Calculated properties

We ran HSE06 ΔSCF on r²SCAN+rVV10 geometries on a surface Mg atom (bonded to 5 O, and to O of the adsorbate; level with the adsorbate-free surface's top heavy atom; one of 2 alike) beside intact adsorbed CoCp(CO)2 on bare MgO(100) (coverage 0.71 per nm²) (remark: its lab check passed, but had no case like this; its calibration, in a metal, may not carry over) and found that its Mg 2p3/2 binding energy (referenced to the vacuum level of the adsorbate-free surface, calibrated to one measured line) is 53.84 eV.